triclinic Ga2ScAlO6 [No. 1], +1.5% isotropic strain within the (100) plane
functional: PBEsol
average electron effective mass: 0.34 m₀